Calculated properties

Calculations on AsI2Li4Rb (#123) with evGW0 from r2SCAN yield an E_g^dir (evGW₀) of 3.78 eV.
With evGW0 from r2SCAN, we obtain for AuNa3O2 (#72) an E_g^dir (evGW₀) of 3.66 eV.
With evGW0 from r2SCAN, we obtain for Mg2SeS (R-3m) an E_g^dir (evGW₀) of 4.78 eV.
Calculations on HfLaO6Ta (#19) with evGW0 from r2SCAN yield an E_g^dir (evGW₀) of 6.68 eV.